Computed values

Formula	Symmetry	Theory	Bulk modulus B [GPa]
LaY2Ge4	Immm	DFT-r2SCAN	76
LaCoAl4Si2	P4/mmm	DFT-r2SCAN	105
Rb2K2BeP2	R-3m	r²SCAN+rVV10	19
VIrGa	P-62m	DFT-r2SCAN	209